{"compound": "Al4CuLi3Si8O24", "space_group": "#3", "method": "r2SCAN meta-GGA", "modulus of rigidity [GPa]": 85, "tensile modulus [GPa]": 213}
{"compound": "Al2InScO6", "space_group": "#11", "method": "r2SCAN meta-GGA", "enthalpy of formation [eV per atom]": -3.0}
{"compound": "AlTi2C", "space_group": "#166", "system": "neutral point defect Va_Al", "method": "r2SCAN meta-GGA", "M_tot(with vacancy) − M_tot(pristine) [μB]": 0.00}
{"compound": "AlNiHfLi", "space_group": "#216", "method": "r2SCAN meta-GGA", "enthalpy of formation [eV per atom]": -0.5}
{"compound": "phi-In2Ag", "method": "r2SCAN meta-GGA", "total magnetic moment per atom [μB/atom]": 0.0}
{"compound": "Cu4NiGe", "space_group": "#11", "system": "(010)-oriented surface, no spin", "method": "r2SCAN meta-GGA", "work function φ [eV]": 4.9}
{"compound": "Mo3Hg2I8", "space_group": "#2", "system": "anion: I", "method": "r²SCAN+rVV10", "energy change on hydrolysis to give HI [eV per H₂O]": 0.40}
{"compound": "PbSbF7", "space_group": "#2", "method": "r2SCAN meta-GGA", "mean atomic volume [Å^3/atom]": 15}
{"compound": "Ga18In17MnAs35Te", "space_group": "#6", "method": "r²SCAN+rVV10", "density [g cm⁻³]": 5.48, "E_compound − E_competing phases [meV atom⁻¹]": 31, "cohesive energy (E_coh) [eV per atom]": 3.33, "density of states at the Fermi level [per eV per atom]": 0.00}
{"compound": "Ac2TeSe", "space_group": "R-3m", "method": "r²SCAN+rVV10", "modulus of rigidity [GPa]": 27, "tensile modulus [GPa]": 71}
{"compound": "Cs9SbTe3", "space_group": "#123", "method": "r²SCAN+rVV10", "density [g cm⁻³]": 3.97, "cohesive energy (E_coh) [eV per atom]": 2.35}
{"compound": "HfGa7In9MnCu18O36", "space_group": "#156", "method": "r²SCAN, without spin-orbit coupling, at 300 K", "electron density-of-states effective mass [m_0]": 0.44, "density of states effective mass of holes mdh [m_0]": 7.92}
{"compound": "In2LiK5NHS5", "space_group": "#2", "method": "r²SCAN+rVV10", "modulus of rigidity [GPa]": 10, "tensile modulus [GPa]": 26}
{"compound": "Li3GeSe3", "space_group": "R-3", "method": "HSE06 hybrid DFT", "calculated bandgap energy [eV]": 2.6}
{"compound": "Zn15MnGe16As24P8", "space_group": "#1", "method": "r2SCAN meta-GGA", "total magnetic moment per atom [μB/atom]": 0.0}
{"compound": "BiAlNb6", "space_group": "#129", "method": "r2SCAN meta-GGA", "Wulff-averaged surface energy [J m-2]": 0.29, "surface area fraction of the dominant form on the equilibrium crystal shape [%]": 89, "flatness of the Wulff polyhedron": 14.83, "crystal elongation from the Wulff construction": 1, "sphericity of the equilibrium crystal shape": 0.36}
{"compound": "Zr7WB16", "space_group": "P6/mmm", "method": "r2SCAN meta-GGA", "enthalpy of formation [eV per atom]": -0.9}
{"compound": "Cd2Li8As2Se3", "space_group": "#166", "method": "r²SCAN+rVV10", "calculated min. direct gap [eV]": 1.55}
{"compound": "NbCr7Ca8O32", "space_group": "#23", "system": "(120)-oriented surface, on: anion", "method": "r²SCAN+U", "E_ads(H) on an anion [eV]": -2.91}
{"compound": "Hg2MgTe3", "space_group": "#156", "method": "r²SCAN+rVV10", "modulus of rigidity [GPa]": 13, "tensile modulus [GPa]": 36}
{"compound": "GaMnO3", "space_group": "#12", "method": "HSE06 hybrid DFT", "calculated min. direct gap [eV]": 2.78}
{"compound": "Bi3Se3S", "space_group": "#11", "system": "(10-1)-oriented surface", "method": "RPBE", "remark": "relaxed again to an a axis 14% longer than its try's", "RPBE ΔE_ads(*O) [eV]": 0.56, "*CO adsorption energy ΔE from RPBE [eV]": -0.03, "RPBE adsorption energy difference ΔE_O − ΔE_CO [eV]": 0.59}
{"compound": "Sc2Te2S", "space_group": "#166", "method": "r2SCAN meta-GGA", "density [g cm⁻³]": 4.64, "E_compound − E_competing phases [meV atom⁻¹]": 101, "cohesive energy (E_coh) [eV per atom]": 4.70}
{"compound": "Na22Ge4S9", "space_group": "#1", "method": "r2SCAN meta-GGA", "compression modulus [GPa]": 21}